Simulation summary

## intermetallic CoNi$_2$Cu$_3$ (#156)
SevenNet-0 (machine-learned potential) results
Hill-averaged shear modulus G$_H$: 47.45 GPa
E$_{Hill}$: 130.3 GPa
elastic stiffness constant C$_{11}$: 262.6 GPa
elastic stiffness constant C$_{12}$: 147.9 GPa
elastic stiffness constant C$_{13}$: 112.4 GPa
elastic stiffness constant C$_{33}$: 272.0 GPa